DFT results

WAs in P63mc by GGA-PBEsol -> formation energy 0.41 eV per atom
Pd4SiGe in P-6m2 by GGA-PBE (remark: doubtful: it includes the strain energy of another functional's geometry) -> formation energy -0.39 eV per atom